compound	space group	system	theory	remark	Ru–Ru distance for the most elongated Ru–Ru neighbor pair under 28% shear strain [angstrom]
Ru	Fm-3m	shear plane (111), shear direction [-1-12], remaining stresses zero	r²SCAN	past the first instability in r2SCAN	2.979